Simulation summary

crystal	system	method	remark	Bader charge averaged over added O bonded to 1 Ge and 1 H [e]	avg. O–Ge bond length, added O coordinated by 1 Ge and 1 H atoms [Å]	⟨d_O–H⟩ for added O with 1 Ge and 1 H neighbors [Å]
H-terminated Ge(100)-(2×1) (one H on each dimer atom) after adsorption of 12.5 O per nm²	simulation cell with a 1.28 nm² cross-section parallel to the surface	r2SCAN+rVV10	a rebuilt layer, which a real surface needn't reach	-1.25	1.767	0.981